[r²SCAN] hexagonal Sn2GeC [P-6m2]: DOS near E_F (about ±0.2 eV) = 0.375 states/eV per atom
[GW (G0W0@r2SCAN)] Ba2HfOS3 [Immm], +0.5% biaxial strain in the (001) plane: calculated energy gap = 3.1 eV
[vdW-DF-C09] cubic Rb2PdH6 [Fm-3m], under biaxial strain of +1% in the (001) plane, other dimensions fixed (remark: doubtful): directionally averaged hole effective mass (harmonic mean) = 4.619 m_e
[optPBE-vdW] Sn2GeS6 [R-3]: CBM effective mass = 0.45 m_e
[PET-OMat-S (machine-learned potential)] rhombohedral Ga3AlBSb5 [R3m], +1% equibiaxial strain in (0001): strain energy = 1.794 meV/atom, half-trace of the in-plane stress tensor (compression negative) = 1.032 GPa
[vdW-DF3-opt2] Li2Ga2S3Te [C2]: mean atomic volume = 22 Å³/atom
[r2SCAN+rVV10] orthorhombic Zr2WReS8 [Pmm2]: mean atomic volume = 20 Å³/atom
[PBEsol+SOC] Cu2ZnCl4 [I-42m]: calculated minimum direct band gap = 1.149 eV
[HSE06] HfNb3O8 [R-3m], +2% biaxial strain in the (0001) plane: calculated energy gap = 0.0 eV
[BEEF-vdW] monoclinic BaAu2SiS3Se [C2], 40% unlike-species pairs, C2 ordering (remark: doubtful: it includes the strain energy of another functional's geometry): formation energy per atom = -0.9 eV atom⁻¹
[PET-OMat-S (machine-learned potential)] Li4MnVAs3O12 [P1]: compression modulus = 70 GPa
[LDA] cubic double perovskite Pb2InNbO6 (remark: doubtful): directionally averaged hole effective mass (harmonic mean) = 1.590 m_e
[optB88-vdW] Ta3NbO10 [Cm] (remark: doubtful): CBM effective mass = 0.45 m_e
[TASK] trigonal BaRhO6I [P312], under 10 GPa pressure: CBM effective mass = 1.37 m_e
[r²SCAN] Fe5Sn2Si [Cmmm], -1.5% uniaxial strain along [010] (remark: not the ground state; doubtful: it relaxed to a cell whose proportions differ from the given one's by over 8%): net magnetization = 1.2 μB/atom
[r2SCAN+D3(BJ)] C10H6Cl2N2S2 [P-1] (remark: doubtful: the cell isn't fully relaxed): directionally averaged hole effective mass (harmonic mean) = 5.935 m_e
[PBEsol] hexagonal TaRu2 [P6_422], under 6 GPa pressure: mean atomic volume = 15 Å³/atom
[HSE06] trigonal Cd6S4SeTe [P3m1]: calculated minimum direct band gap = 0.774 eV
[r²SCAN] trigonal V6NiP [P-3]: DOS near E_F (about ±0.4 eV) = 1.019 states/eV per atom, E − E(Pm-3 ordering) = -20.73 meV/atom
[mBEEF] orthorhombic Cu4InGaAl2S8 [Amm2]: calculated energy gap = 1.2 eV
[WC] trigonal GaAl2As3 [P3m1]: formation energy per atom = -0.4 eV atom⁻¹
[PBEsol] monoclinic Ta3CoBi [P2_1/m], in the Zr3CoBi lattice: DOS near E_F (about ±0.2 eV) = 0.830 states/eV per atom
[optB88-vdW] tetragonal BaCu2O2 [I4_1/amd], under uniaxial strain of +2% in the [100] direction, other dimensions fixed: CBM effective mass = 0.32 m_e
[PBEsol] PbFBr, sheet, in the PbFI lattice: CBM effective mass = 0.47 m_e